Simulation summary

We ran r²SCAN on the (011) Na$_3$MoN$_3$ surface in No. 36 (remark: may be polar) and found that its surface energy σ is 1.10 J m-2.

We ran r²SCAN on the (100) surface of LiMn2Ga in Fm-3m and found that its surface energy σ is 1.49 J m-2.

We ran r²SCAN on the (100) TaRuAs surface in No. 62 and found that its surface energy σ is 1.51 J m-2.

We ran r2SCAN+rVV10 on the (0001) MgZnSnSb$_2$Te surface in No. 156 and found that its surface energy σ is 0.30 J m-2.

When the (11-20) surface of PbHg2F6 in P321 is calculated with r²SCAN, the surface energy σ is 0.35 J m-2.

When the (01$\bar{1}$2) MnAl$_9$Si$_2$ surface in No. 164 is calculated with r²SCAN, the surface energy σ is 0.99 J m-2.

We ran r²SCAN on the (112) surface of AlPO4 in Cmcm and found that its surface energy σ is 0.67 J m-2.

We ran r²SCAN on the (110) Sc$_3$Co$_4$Pd$_2$In$_2$Sn surface in No. 71 and found that its surface energy σ is 1.72 J m-2.

When the (11$\bar{2}$0) LiCdBi surface in No. 186 is calculated with r2SCAN+D4, the surface energy σ is 0.39 J m-2.

We ran r²SCAN on the (101) Cs$_2$ZnGe$_4$S$_{10}$ surface in No. 82 and found that its surface energy σ is 0.18 J m-2.

We ran PBEsol on the (012) Be$_3$Zn$_3$P$_4$ surface in No. 25 and found that its surface energy σ is 0.49 J m-2.

We ran r²SCAN on the (111) La$_8$Fe$_4$Ti$_4$GeAsP$_2$N$_{12}$ surface in No. 25 and found that its surface energy σ is 1.30 J m-2.